Simulation summary

When Li2TaNbO6 (R3, No. 146) (+3% uniaxial strain parallel to [1-100]) is calculated with PBE, the mean electron mass is 0.92 m_e.

We ran vdW-DF-cx on tetragonal perovskite PbTiO3 (-2.4% equibiaxial strain in (110)) (remark: doubtful) and found that its mean electron mass is 0.86 m_e.

When PtZnO2 (P4/nmm, No. 129) (-2.25% equibiaxial strain in (001), other strain components zero) is calculated with SCAN (remark: doubtful: the result may have an error that comes from the set-up or the analysis), the mean electron mass is 0.36 m_e.

We ran LDA on GeZrO4 (Cmmm, No. 65) and found that its mean electron mass is 0.38 m_e.

We ran PBEsol on SrTiO3 (R3m) and found that its mean electron mass is 0.65 m_e. As measured, SrTiO3 (phase not stated) has an electron mass of 5 m_e (1.4e+20 carriers per cm³, 0.3 to 4 K, density-of-states, all ellipsoids, n-type, electronic heat capacity).

When MnTiO3-II (pressurized to 2.5 GPa) is calculated with PBEsol, the mean electron mass is 1.82 m_e.

When cubic perovskite AgTaO3 (lattice fixed to that of KTaO3) is calculated with LDA, the mean electron mass is 0.32 m_e.

When a sheet of SnO (+2% uniaxial strain in its plane, at right angles to a shortest lattice vector) is calculated with PBEsol, the mean electron mass is 0.42 m_e.

When wurtzite AlSb (P63mc) (-0.5% biaxial strain in the (11-20) plane) is calculated with AM05, the mean electron mass is 0.15 m_e. As measured, unstrained AlSb (F-43m) has an electron mass of 0.39 m_e (300 K).

When Li4ZrS3O (Cmc21) is calculated with PBE (remark: doubtful), the mean electron mass is 1.79 m_e.

We ran PBEsol on Mg2NCl (R-3m, No. 166) (+3% [11-20]/[1-100] shear strain) and found that its mean electron mass is 0.24 m_e.

When BiSbSe2Te (R3m, No. 160) is calculated with PBE+D3(BJ), the mean electron mass is 0.12 m_e.

When Ba2TiSnO6 (P4/mmm) (at 4 GPa) is calculated with LAK (remark: doubtful), the mean electron mass is 2.95 m_e.

When alpha-GeSe (+1.5% uniaxial strain parallel to [001]) is calculated with rSCAN, the mean electron mass is 0.26 m_e.

When NaAgSe (P4/nmm, No. 129) is calculated with r2SCAN+rVV10, the mean electron mass is 0.11 m_e.

When a freestanding sheet of SnS2 (under an in-plane biaxial strain of +4%) is calculated with PBE+D3, the mean electron mass is 0.39 m_e.